Computed values

Task: estimate the r2SCAN+rVV10 result for C15H14BrN2O3V [Pc].
Answer: shortest N–H bond length 1.04 Å, shortest H–C bond length 1.08 Å, shortest N–C bond length 1.29 Å, shortest C–O bond length 1.31 Å, first-neighbor distance r(C–C) 1.38 Å and shortest V–O bond length 1.62 Å